Computed values

[r2SCAN+rVV10] clean (010)-oriented β-Ga₂O₃ slab, reaction Ga* + 3 Hdmae(g) → Ga vacancy holding 3 H + Ga(dmae)3(g) (dmae = 2-dimethylaminoethoxide) at a top Ga atom (originally bonded to 3 O), cell area 1.37 nm² (remark: this method missed its lab check on which materials etch; the surface is metastable, as it has a lower form): overall reaction energy per atom removed = -3.56 eV
[r2SCAN+rVV10] a 4-atom Sb cluster on bare WC(0001), ending in W, lowest flat-lying form: shortest Sb-Sb distance within the cluster = 3.55 Å, shortest distance to a surface W atom = 2.74 Å, net Bader charge on the cluster = -1.12 e, net Hirshfeld spin moment on the cluster = 0.0 μB, adhesion energy against the free cluster frozen in this shape (positive if bound) = 16.50 eV
[DFT-HSE06] HfO2 (Pca21), F on O's site next to N on O's site, charge -1, spin 1/2, on the O site with 3 Hf at a mean 2.10 Å and the O site with 4 Hf at a mean 2.18 Å, about C1 symmetry, nucleus: Hf with 7 O at 2.04 to 2.24 Å, 3.37 Å from the atom with the most spin (remark: hardly checked against measurements for such a metal; this charge is never the stable one; the electron may be partly the host's own; the orbital term is left out, and may be large; the isotropic part lacks core polarization): isotropic ¹⁷⁷Hf hyperfine coupling a = 32.5 MHz, axial ¹⁷⁷Hf hyperfine coupling b (A∥ = a + 2b) = -0.93 MHz
[transition-state theory on RPBE//r2SCAN+rVV10] fluorinated monoclinic ZrO2(-111), with 18.0 F per nm², ligand transfer F* + B(CH3)3 → CH3* + BF(CH3)2, which hands CH3 to a top Zr atom (originally bonded to 5 F and 3 O), 1.33 nm² cell (remark: r2SCAN+rVV10 missed its lab check on barriers; the starting site has a lower form; the surface is metastable, as it has a lower form): log10 of the rate of crossing the barrier in s⁻¹ (from the gas at 1 Torr, per free site, 150 °C) = -25.3, log10 of the rate of crossing the barrier in s⁻¹ (from the gas at 1 Torr, per free site, 250 °C) = -20.6, log10 of the rate of crossing the barrier in s⁻¹ (from the gas at 1 Torr, per free site, 350 °C) = -17.4
[DFT-HSE06] Al3 Ga1 P4 (P-43m), Sn_Al defect, ordered alloy: distance from the Sn atom to its nearest neighbour, P (charge +1) = 2.49 Å, displacement of the Sn atom from the lattice site (charge +1) = 0.00 Å
[rev-vdW-DF2//r2SCAN+rVV10] clean AlN(11-20) slab, reaction AlCl3(g) → AlCl2* + Cl* (dissociative adsorption; AlCl2 goes to the N atom and Cl to the Al atom) at two bonded surface atoms (bare Al and bare N), simulation cell of area 1.07 nm² (remark: r2SCAN+rVV10 missed its lab check on barriers): activation barrier (from the adsorbed state) = 2.71 eV, transition-state energy (relative to the separated reactants) = -0.84 eV, reverse barrier (from an intermediate) = 2.64 eV
[a mean-field microkinetic model on rev-vdW-DF2 (worse than guessing on published processes)] MoCl₄-then-SiH₃N(CH₃)₂ thermal ALD of MoSi₂ on Mo/Si-terminated tetragonal MoSi₂ (110), doses: 10 Pa for 2 s then 100 Pa for 10 s, with 5 s purges (remark: this model missed its lab check; saturation is unsure, as dense layers rebuild the surface; no growth of MoSi2; that may be false, as this functional puts deposition too far uphill): net Mo growth per cycle (100 °C) = 0.00 atoms/nm², net Si growth per cycle (100 °C) = 0.00 atoms/nm²
[DFT-r2SCAN] InGaZnO₄ (indium gallium zinc oxide) (R3m), cleavage fracture on (0001) planes, R3m with ordered cations, split across a 1.96 Å interplanar gap, one surface ending in O, the other in Ga and O: rigid separation energy (at a rigid opening of 1.05 Å) = 2.433 J/m², rigid separation energy (at a rigid opening of 1.4 Å) = 3.014 J/m², rigid separation energy (at a rigid opening of 1.9 Å) = 3.468 J/m², rigid separation energy (at a rigid opening of 2.6 Å) = 3.774 J/m², rigid separation energy (at a rigid opening of 3.6 Å) = 3.987 J/m²
[rev-vdW-DF2 + harmonic transition-state theory] H migration at Mo(111) (toward the bulk), weakest-bound adatom at 15.5 H/nm² coverage (8 per cell), other adatoms staying on the surface, most stable surface site → most stable site within 2.15 Å below the surface, tunneling neglected (remark: not checked against measurements; a lower route may have been missed; rough, as the saddle is mainly a motion of other atoms): log10 of the rate constant in s⁻¹ (200 °C) = 3.1, log10 of the rate constant in s⁻¹ (300 °C) = 4.9, log10 of the rate constant in s⁻¹ (400 °C) = 6.1
[DFT-HSE06] HfZrO4 (P-1), Pt on Zr's site, an ordered alloy: distance from the Pt atom to its nearest neighbour, O (charge -2) = 1.96 Å, displacement of the Pt atom from the lattice site (charge -2) = 0.85 Å, distance from the Pt atom to its nearest neighbour, O (charge -4) = 1.92 Å, displacement of the Pt atom from the lattice site (charge -4) = 1.40 Å
[rev-vdW-DF2] otherwise hydrogen-terminated Si(110) surface, band of the Si-H stretch of SiH bonded to three Si (2 modes per cell) at the reacting site before the step Br* + H* → HBr(g) (at two bonded surface atoms (Ge-Br and Ge-H)), simulation cell of 1.3 nm² (remark: not checked against measurements): infrared intensity (per cell, field normal to the surface) = 9.6 km/mol
[r2SCAN ΔSCF on r2SCAN+rVV10 geometries] (101) face of alpha-cristobalite SiO₂ with 2.4 O-bound trimethylsilyl groups and 2.4 OH groups per square nanometre, F atom (bonded to Ta) of intact adsorbed TaF5, θ = 0.61 nm⁻² (remark: not checked against measurements; one of several forms of this termination): core-level F 1s binding-energy shift (relative to F bonded to Ta in gaseous TaF5, a mean over 5 such atoms) = -1.58 eV, initial-state part of the F 1s shift (relative to F bonded to Ta in gaseous TaF5, a mean over 5 such atoms) = -0.62 eV, final-state (screening) part of the F 1s shift (relative to F bonded to Ta in gaseous TaF5, a mean over 5 such atoms) = -0.96 eV
[LAK with a full core hole on r2SCAN geometries] amorphous gallium zinc oxide with an atomic Ga:Zn ratio of 1:5, O atom (neighbours Ga at 1.83 Å (which has 4 O), Zn at 1.92 Å (4 O), Zn at 2.01 Å (4 O)), defect-free, melt-quenched sample 5, broadened by 1 eV, energy scale aligned to the experimental peak of ZnO (remark: such values missed their lab check; a learned potential made the glass): onset of the O K-edge absorption (where the cross-section reaches 0.25 Mb) = 531.93 eV, centroid of the O K-edge absorption (over 528 to 548 eV) = 538.45 eV, peak energy of the O K-edge absorption (1st of 2 peaks) = 536.4 eV, peak energy of the O K-edge absorption (2nd of 2 peaks) = 541.9 eV
[transition-state theory on RPBE with r2SCAN+rVV10's prefactor] a single Ag adatom on Ir(111) under 1.5% of biaxial compression (remark: not checked against measurements; only a scale, as the barrier is under 3 kT): rate per path of hopping in the easiest direction (100 °C) = 1.1e+11 s⁻¹, rate per path of hopping in the easiest direction (250 °C) = 2.2e+11 s⁻¹, rate per path of hopping in the easiest direction (400 °C) = 3.3e+11 s⁻¹
[r2SCAN+rVV10] hydrogen-covered GaN(000-1), reaction InCH3(g) + H* → InH(CH3)* (insertion in a surface bond) at a surface N atom, H adatoms at 0.75 per surface atom, 1.05 nm² cell: zero-point correction to the activation barrier (from the adsorbed state) = -0.16 eV, zero-point correction to the transition-state energy (relative to the separated reactants) = -0.12 eV, zero-point correction to the adsorption energy before reaction = 0.05 eV, zero-point correction to the reaction energy (from the separated reactants to the product) = -0.06 eV
[r2SCAN with HSE06 band edges] rutile germanium(IV) oxide (P4₂/mnm), Cuᵢ defect, best-case growth conditions for incorporation, μ_Cu = 0 eV with the elemental standard state as zero (remark: a lower state may be missing; an unsure finite-size correction; not checked against measurements): formation energy with Fermi level at valence band top (charge +3) = -1.21 eV
[rev-vdW-DF2] SiH3SiHSiH3 adsorbed on Si-terminated TaSi2(10-12) precovered with 15.7 F per nm², 1.53 nm² cell (remark: this method missed its lab check on clean surfaces; the surface itself rearranges; the layer rearranges into a lower form than its reference; the search may have missed a lower arrangement of the layer; may include a further rebuilding of the surface): formation energy (against SiH4(g) and H2(g)) = -0.01 eV
[DFT-PBEsol] BaTiO₃ perovskite, 1 Ba replaced by K and 1 Ti replaced by Nb, 8 formula units, one quasi-random structure, cell and atomic positions fully optimized (remark: not checked against measurements): energy relative to 0.875 perovskite BaTiO3 + 0.125 perovskite KNbO3 = 18.7 meV per formula unit
[r2SCAN+rVV10//rev-vdW-DF2] Rh(EtCp)(cod) adsorbed on Rh(211) precovered with 1.1 (EtCp) per nm², 1.78 nm² cell, cod: 1,5-cyclooctadiene (remark: the same calculation in rev-vdW-DF2 missed its lab check on clean surfaces; an adsorbate's ring lies on the surface, and has nearly left its metal; the slab's lower magnetic state isn't used): adsorption energy (negative if bound) = -3.12 eV
[DFT-HSE06] interstitial H in amorphous Ga-Zn oxide (Ga:Zn = 1:1), 162-atom sample no. 2, Fermi level at the conduction band minimum, against ½H2 (remark: a learned potential made the glass; the activation energy is too high, to judge by measurements): lowest formation energy plus long-range migration barrier (charge +1) = 0.82 eV
[DFT-r2SCAN] RuO₂ (ruthenia) (P4₂/mnm), V_O–Cl complex, Cl with 3 Ru and 5 O neighbors, including O vacancy formation, chemical potentials from gaseous Cl₂ for Cl and the pure element for O (remark: not checked against measurements; run without spin, though r2SCAN would give the crystal moments): solution energy (without zero-point energy) = 2.73 eV, solution energy (with zero-point energy) = 2.78 eV
[HSE06-D3(BJ)//r2SCAN+rVV10] LaCl₃ (10-10), reaction La(C2H5)2* + Cl* → La vacancy + LaCl(C2H5)2(g) at a top La atom (originally bonded to 8 Cl), cell area 1.96 nm² (remark: not checked against measurements): desorption energy of the etch product = 4.56 eV
[DFT-r2SCAN] InAs (F-43m) with Y replacing 3.12% of the In atoms (5.6×10²⁰ cm⁻³), non-SOC calculation, ordered array of charge-neutral dopants, undoped r2SCAN+rVV10 cell parameters (remark: not checked against measurements): shift of the valence band edge on doping (aligned at the host's cores) = -0.065 eV, spectral weight kept by the valence band edge = 97 %, share of the valence band edge on Y = 2.4 %, shift of the conduction band edge on doping (aligned at the host's cores) = 0.088 eV, spectral weight kept by the conduction band edge = 93 %, share of the conduction band edge on Y = 0.5 %
[HSE06 ΔSCF on r2SCAN geometries] 2H-MoS2 (P63/mmc), Ta on Mo's site next to interstitial H, 2H polytype, at the measured lattice, charge 0, atom: S with 2 Mo at 2.42 Å and 1 Ta at 2.43 Å, 2.4 Å from the defect (remark: such values missed their lab check, which had only other elements): core-level S 2p binding-energy shift (relative to the perfect crystal) = -0.22 eV
[DD-PBE0 on HSE06 geometries] zincblende boron nitride, Cr_B defect, charge -2, spin 5/2, about Td symmetry, nucleus: B with 4 N at 1.48 to 1.59 Å, 2.58 Å from the atom with the most spin, mean of 12 alike: isotropic ¹¹B hyperfine coupling a = 2.21 MHz, axial ¹¹B hyperfine coupling b (A∥ = a + 2b) = 1.12 MHz, quadrupole coupling eQVzz/h of ¹¹B = -0.82 MHz, net spin on the atom (in its Voronoi cell) = 0.039 electrons
[DD-RSH-CAM] Al1 Ga3 P4 (P-43m), Pd_Ga defect, ordered alloy (remark: a charge may not be stable): lowest stable charge = -3 e
[DFT-r2SCAN] 4H-carborundum, Ga_Si-Mg_Si complex, 4H polytype, charge -1, Cs symmetry, local vibrational mode: the 3rd highest of 3, mostly of atoms other than the defect's Mg, in a phonon gap (remark: the ground state's spin is unsure): share of the mode's kinetic energy (on a C 2.13 Å from the defect's Mg) = 0.61, share of the mode's kinetic energy (on a nearby Si, the highest in share of 3 such) = 0.09, share of the mode's kinetic energy (on a nearby Si, the 2nd highest in share of 3 such) = 0.06, share of the mode's kinetic energy (on a nearby Si, the 3rd highest in share of 3 such) = 0.06, share of the mode's kinetic energy (on the defect's Mg) = 0.04, share of the mode's kinetic energy (on a nearby C) = 0.02
[optB88-vdW//rev-vdW-DF2] the reaction Ru(dmbd)(CO)3* → Ru(CO)3* + dmbd* on Al-terminated RuAl(100) precovered with 14.9 Al per nm², 1.61 nm² cell, dmbd: 2,3-dimethylbutadiene (remark: the same calculation in rev-vdW-DF2 missed its lab check on clean surfaces' barriers; the barrier may be far too high, as the path may not begin at the reactant's lowest pose; the layer is metastable; only an estimate, as no saddle converged; further bonds break past the saddle): energy of the transition state relative to the gas-phase reactant = -0.95 eV
[DFT-r2SCAN] cubic In₂O₃ (space group Ia-3) in which Mo replaces 3.12% of the In atoms (9.5×10²⁰ cm⁻³), r2SCAN cell dimensions of the dopant-free crystal, periodic neutral dopants on 6-coordinate sites with O ligands, local point group -3, spin-orbit effects excluded (remark: not checked against measurements; another form is close in energy, and other methods may prefer it; dopant states pin the Fermi level, so the carrier count is an estimate): share of the conduction band edge on Mo = 3.4 %, spin splitting of the conduction band edge (minority minus majority) = 0.048 eV
[DFT-PBEsol] bare Ru(0001), band of the Ru-C stretch of C bonded to Ni, O and Ru (mixed with the motion of the slab's own bonds; skeletal bend at Ni bonded to three C and three Ru; 2 modes per cell) at the reacting site after the step Ni(CO)4 → Ni(CO)3* + CO*, 1.0 nm² cell (remark: the product may have lower forms): mean length of the stretching bonds = 1.940 Å
[DFT-PBEsol] W diffusion along the Cu(111)/β-Si₃N₄(0001) coincidence interface, 9:1 heterointerface supercell, azimuthal angle 0°, misfit strain of -0.3% and -0.3% accommodated in Si₃N₄ (remark: the same calculation in r2SCAN missed its lab check; an idealized interface): segregation energy from its most stable site in bulk Cu (negative if bound) = -0.49 eV
[harmonic transition-state theory on r2SCAN+rVV10//rev-vdW-DF2] CH₂C(CH₂)NC(CH₂)N(ads) → CH₂C(CH₂)N(ads) + CH₂CN(ads) on NiSi(010) (Ni–Si termination, axis order b < a < c) (remark: the same calculation in rev-vdW-DF2 missed its lab check on barriers; the barrier may be too low, as DFT didn't follow the whole path): log10 of the backward rate constant in s⁻¹ (300 °C, per site at unit coverages) = 4.3